{"compound": "cubic ScMg", "space_group": "Pm-3m, cubic", "system": "on the lattice of ScAg", "method": "r²SCAN", "bulk modulus [GPa]": 88}